1. YWN$_{3}$ (#6), +2.4% biaxial strain in the (001) plane: TASK calculated band gap 1.70 eV
2. NbPdZn$_{2}$ (#123): PET-OMat-S (machine-learned potential) volume 15.4 Å³/atom
3. BeZnSe$_{2}$ (#115): r2SCAN+D4 lowest optical phonon at the zone centre (negative if imaginary) 103.5 cm⁻¹, mean electronic relative permittivity 5.976, long-wavelength refractive index (mean over directions) 2.445, birefringence (extraordinary less ordinary index) 0.022
4. ZrNbRu$_{2}$ (#123): optB88-vdW calculated band gap 0.00 eV
5. MgTa$_{2}$O$_{5}$ (#63): r2SCAN meta-GGA density 6.888 g/cm³, mean distance to the nearest neighbour 1.907 Å, lattice constant a 3.902 Å, lattice constant b 10.16 Å, lattice constant c 11.33 Å, mean distance from the Ta site to its first shell of neighbours 1.769 Å
6. BeZn2Te3 (P3m1), at 2 GPa: DFT-LDA (remark: doubtful: the result may owe much to the strain of another method's geometry) calculated smallest direct gap 1.694 eV
7. Cu2CrO2 (P-3m1): MACE-MPA-0 (machine-learned potential) (remark: not the ground state; without LO-TO splitting) top optical phonon 622 cm-1
8. Nb2Ni2SiGe (Imma): r2SCAN meta-GGA density 8.062 g/cm³, mean distance to the nearest neighbour 2.428 Å, lattice constant a 5.069 Å, lattice constant b 5.078 Å, lattice constant c 12.93 Å, mean distance from Si to its 4 nearest neighbours 2.303 Å